Calculated properties

According to HSE06 hybrid DFT, a neutral F vacancy in Rb2SiH5F (space group I4mm) (36-atom cell) has a computed widest gap near the Fermi level of 2.223 eV, a computed gap between filled and empty levels of 1.287 eV, a net spin moment of the cell of 1 μB and a largest spin moment on one atom of 0.104 μB.
According to DFT (PBEsol), an AuRhLa₃(100) slab (space group Cmcm) (8.2 Å thick) has a work function of 2.89 eV.
At the rVV10 level, FeSN (space group Pmn2₁) (remark: doubtful: it includes the strain energy of another functional's geometry) shows an energy of formation of -0.10 eV per atom.
At the TM level, Au₄Pd₃Y (space group Immm) shows a density of states within about 0.2 eV of the Fermi level of 0.399 states/eV per atom.